Formula & Symmetry & System & Method & Near-Fermi-level density of states (DOS, window half-width ≈ 0.4 eV) [states/eV per atom] \\
\hline
Pd$_{3}$CaSr$_{2}$Sb$_{4}$ & #21 & - & HISS & 0.347 \\
Ca4Cu & P-1 & Ag substituting for Cu, 1 in 6 & LDA & 1.040 \\